## CoAlSn (space group I4mm)
PBEsol+DMFT results
theoretical bandgap: 0.0 eV

## Ca3SiN3 (space group R-3), on the lattice of Sr3SiN3
PBEsol results
theoretical bandgap: 0.7 eV

## zinc-blende BeTe, -1.2% [110] uniaxial strain
HSE06 results
theoretical bandgap: 2.5 eV
lab value: unstrained BeTe (F-43m): band gap 2.8 eV

## Cd2PbSTe2 (space group Imm2, No. 44), +1.5% (001) biaxial strain, out-of-plane dimension fixed
DD-PBE0 results
theoretical bandgap: 1.6 eV

## SnCaTeO6 (space group P312, No. 149), +3% [1-100] uniaxial strain, lateral dimensions fixed
r2SCAN results
theoretical bandgap: 3.1 eV

## In6PAs5 (space group C222), +3% biaxial strain in the (100) plane
HSE06 results
theoretical bandgap: 0.2 eV

## Ba3C (space group Cmme, No. 67), fixed Ba3O cell
HSE06 results
theoretical bandgap: 0.0 eV

## AgSnBi (space group P4/nmm)
HSE12+SOC results
theoretical bandgap: 0.0 eV

## Tl4Sc4Te7Se (space group R3m, No. 160)
HSE06 results
theoretical bandgap: 0.5 eV

## BeCdSeTe (space group P3m1)
PBE0 results
theoretical bandgap: 2.9 eV

## Sn2VTiS8 (space group P-3m1, No. 164)
HSE06+D3(BJ) results
remark: doubtful
theoretical bandgap: 0.4 eV

## CH3N3O2S (space group P-1, No. 2), +2% [001] uniaxial strain
DD-r²SCANH results
theoretical bandgap: 8.3 eV

## TlMnF3 (space group Pm-3m), +2% uniaxial strain along [001], other dimensions held
HSE06 results
theoretical bandgap: 4.3 eV

## PtRhScMg (space group F-43m, No. 216)
HSE12s results
theoretical bandgap: 0.0 eV

## TaHfSe4 (space group P-3m1, No. 164), biaxial ε∥ = +1%, (0001) plane
rev-vdW-DF2 results
theoretical bandgap: 0.0 eV

## AuMgBa (space group P-62m, No. 189), +3% [11-20] uniaxial strain
TM results
theoretical bandgap: 0.0 eV

## MgHgSeTe (space group R3m, No. 160)
r2SCAN results
theoretical bandgap: 0.3 eV

## TiBaS4 (space group C2/c, No. 15)
r2SCAN results
theoretical bandgap: 1.6 eV

## Co2Fe3 (space group P-3m1, No. 164), biaxial ε∥ = -1.5%, (0001) plane
PBEsol results
theoretical bandgap: 0.0 eV

## HgGe2SnS4 (space group Cmmm, No. 65)
HSE06 results
theoretical bandgap: 0.0 eV

## C16H10HgN4O2 (space group P-1, No. 2)
r²SCAN0 results
theoretical bandgap: 3.7 eV

## Ba2HgP2 (space group Cmc21)
HSEsol results
theoretical bandgap: 0.9 eV

## GaMo4GeC2 (space group P-6m2, No. 187), -1.5% [0001] uniaxial strain
r2SCAN results
theoretical bandgap: 0.0 eV

## BiScO4 (space group Cmmm, No. 65)
MN12-SX results
theoretical bandgap: 2.2 eV

## C14H4S12 (space group P-1, No. 2), +3% [010] uniaxial strain, lateral dimensions fixed
r²SCAN+D3(BJ) results
remark: doubtful: the cells may differ in a second way, such as a distortion that only some of them made, so their differences needn't come from the stated change
theoretical bandgap: 1.2 eV

## Ir2HgGa (space group Fm-3m)
LAK results
theoretical bandgap: 0.0 eV

## AgSbS2 (space group P4mm, No. 99)
r2SCAN results
theoretical bandgap: 0.0 eV
lab value: AgSbS2 (phase not stated): band gap 1.72 eV

## CuBaTe2 (space group P4/nmm, No. 129), biaxial ε∥ = +0.5%, (001) plane
HSE06 results
theoretical bandgap: 0.0 eV

## InAl5SbAs5 (space group P3m1), at 4 GPa
PBEsol+SOC results
theoretical bandgap: 0.4 eV

## ZnSb2 (space group P-3m1, No. 164)
HSE06 results
theoretical bandgap: 0.0 eV

## CH8N4O4Se (space group P-1, No. 2), fixed CH8N4O4S cell
HSEsol results
theoretical bandgap: 6.0 eV

## ZnMnB (space group Cmmm, No. 65)
HSE06 results
remark: doubtful: it relaxed to a cell whose proportions differ from the given one's by over 8%
theoretical bandgap: 0.0 eV